{"compound": "tetragonal Rh2FeTi3", "space_group": "P4/mmm", "method": "HSE06 hybrid DFT", "N(E) within ~0.4 eV of EF [states/eV per atom]": 0.394}
{"compound": "cubic Ag5Sr", "space_group": "F-43m", "method": "DFT (PBEsol)", "N(E) within ~0.4 eV of EF [states/eV per atom]": 0.450}
{"compound": "Ti3WCo2", "space_group": "P4/mmm", "method": "DFT (PBEsol)", "N(E) within ~0.4 eV of EF [states/eV per atom]": 0.940}
{"compound": "cubic Al2Co", "space_group": "Fm-3m", "method": "DFT-LDA", "N(E) within ~0.4 eV of EF [states/eV per atom]": 0.575}
{"compound": "orthorhombic PtRh3B4", "space_group": "C222", "method": "r2SCAN meta-GGA", "N(E) within ~0.4 eV of EF [states/eV per atom]": 0.575, "highest Gamma-point phonon wavenumber of the calculated cell [cm^-1]": 695.3}
{"compound": "orthorhombic Cu2SrO3", "space_group": "Pmmn", "method": "r2SCAN meta-GGA", "N(E) within ~0.4 eV of EF [states/eV per atom]": 0.296}
{"compound": "tetragonal PtRuZrSc", "space_group": "I-4m2", "method": "HSE06 hybrid DFT", "N(E) within ~0.4 eV of EF [states/eV per atom]": 0.514}
{"compound": "LaPt2Zn2", "space_group": "Fmmm", "method": "optPBE-vdW", "N(E) within ~0.4 eV of EF [states/eV per atom]": 0.471}
{"compound": "orthorhombic Mo4CaBaO8", "space_group": "Amm2", "method": "HSE06 hybrid DFT", "N(E) within ~0.4 eV of EF [states/eV per atom]": 0.186}
{"compound": "YMg3Pt4Sb4", "space_group": "P-43m", "method": "TPSS", "remark": "doubtful", "N(E) within ~0.4 eV of EF [states/eV per atom]": 0.357}
{"compound": "trigonal Nb3Ta2TiN6", "space_group": "P3m1", "method": "WC", "N(E) within ~0.4 eV of EF [states/eV per atom]": 0.306}
{"compound": "orthorhombic InAgPdPt", "space_group": "Cmm2", "method": "HSE06 hybrid DFT", "N(E) within ~0.4 eV of EF [states/eV per atom]": 0.252}
{"compound": "SnP", "space_group": "R3m", "method": "rVV10", "remark": "doubtful: it relaxed to a cell whose proportions differ from the given one's by over 8%", "N(E) within ~0.4 eV of EF [states/eV per atom]": 0.120, "highest Gamma-point phonon wavenumber of the calculated cell [cm^-1]": 305.0}
{"compound": "trigonal SnWTa2Se8", "space_group": "P3m1", "method": "v2-sregTM", "N(E) within ~0.4 eV of EF [states/eV per atom]": 0.438}
{"compound": "Hf4Ta4Se3S", "space_group": "I4mm", "method": "rVV10", "N(E) within ~0.4 eV of EF [states/eV per atom]": 0.568, "Voigt–Reuss–Hill shear modulus [GPa]": 49.01, "VRH-averaged elastic modulus E [GPa]": 120.7, "C11 [GPa]": 267.8, "C12 [GPa]": 39.50, "C13 [GPa]": 37.54}
{"compound": "YScB4", "space_group": "Pmmm", "system": "1 + 1 superlattice", "method": "HSEsol", "N(E) within ~0.4 eV of EF [states/eV per atom]": 0.243}
{"compound": "orthorhombic Co2LuLaSi2", "space_group": "Imma", "system": "uniaxially strained by +2.4% along [100]", "method": "r²SCAN+rVV10+SOC", "N(E) within ~0.4 eV of EF [states/eV per atom]": 0.562}
{"compound": "ZrPdAl", "space_group": "Imma", "method": "r2SCAN meta-GGA", "remark": "doubtful: a missing or small moment may come from starting with too little spin, or none", "N(E) within ~0.4 eV of EF [states/eV per atom]": 0.903}
{"compound": "tetragonal Ru2HfY", "space_group": "P4/mmm", "method": "WC", "N(E) within ~0.4 eV of EF [states/eV per atom]": 0.532}
{"compound": "CrAu3", "space_group": "Pm-3m", "method": "DFT (PBEsol)", "N(E) within ~0.4 eV of EF [states/eV per atom]": 0.503, "spin polarisation of the electronic states near the Fermi level [%]": 18.57, "highest Gamma-point phonon wavenumber of the calculated cell [cm^-1]": 189.1, "max. atomic spin moment ms [μ_B]": 3.839}
{"compound": "tetragonal Tl2Ba3O6", "space_group": "I4/mmm", "method": "MS1", "N(E) within ~0.4 eV of EF [states/eV per atom]": 0.078}
{"compound": "tetragonal SnCu2BeTe4", "space_group": "I-42m", "method": "PBEsol+D3(BJ)", "N(E) within ~0.4 eV of EF [states/eV per atom]": 0.247}
{"compound": "monoclinic Nb6C2ON3", "space_group": "Cm", "system": "+1.2% isotropic strain within the (001) plane", "method": "DFT (PBEsol)", "N(E) within ~0.4 eV of EF [states/eV per atom]": 0.159, "strain energy per atom [meV per atom]": 5.655, "half-trace of the in-plane stress tensor (compression negative) [GPa]": 6.444}
{"compound": "tetragonal CdZnFe2Ti8", "space_group": "I4/mmm", "system": "uniaxially strained by -0.75% along [001]", "method": "DFT (PBEsol)", "N(E) within ~0.4 eV of EF [states/eV per atom]": 0.809, "strain energy per atom [meV per atom]": 0.237, "uniaxial stress σ (positive in tension) [GPa]": -0.790}